Compound  Space group  Case  Theory  Remark  Bulk modulus [GPa]
CuPdSn8  C222, #21  -  SevenNet-l3i5 (machine-learned potential)  -  50
GaNbO4  F-43m  -  WC  -  87
Ag2RbPS4  I-42m, #121  -  PBEsol  -  45
MgHfGa6  P4/mmm, #123  -  PBEsol  -  82
KYRuH6  F-43m, #216  -  PBE0  -  64
ordered Sc0.25In0.25Al0.5N  C2/m, #12  -  HISS  -  251
ordered Cd0.5Zn0.5GeBi2  I-4, #82  -  LDA  -  45
TaPtAl  F-43m, #216  -  LDA  -  196
alpha-silver aluminate  -  at a pressure of 6 GPa  r²SCAN  -  202
MgZr3N  Pm-3m, #221  -  MACE-MPA-0 (machine-learned potential)  -  123
Ba2Ga  I4/mmm  -  PBEsol  -  16
ordered CdBr0.5Cl2.5  C2, #5  -  PBEsol  -  2
ZnGa2Se2  R-3m  -  PET-OMat-S (machine-learned potential)  -  12
Sc3Rh2In3  P-62m, #189  -  PET-OMAD-S (machine-learned potential)  -  98
KScSeTe  R3m, #160  -  MACE-MPA-0 (machine-learned potential)  -  34
Ti3Ag2Ga  P4/mmm, #123  -  PET-OMAD-S (machine-learned potential)  -  118
Ca2AgZn3  R-3m, #166  -  PBEsol  -  58
YTiC  P4/nmm, #129  -  HSE06  -  115
LaPt4Pd  P-6m2, #187  -  PET-MAD-S 1.6 (machine-learned potential)  -  165
BaLiSi  P63/mmc, #194  -  PET-OMat-S (machine-learned potential)  doubtful: it relaxed to a cell whose proportions differ from the given one's by over 8%  27
ordered CaGa1.5Al0.5  Cm, #8  -  PBEsol  -  55
CrMo2Si  Ama2, #40  -  MACE-MPA-0 (machine-learned potential)  -  244
KInO2  P63/mmc, #194  -  MACE-MPA-0 (machine-learned potential)  -  80
CaMgIn2  Fm-3m  -  SOGGA11  -  33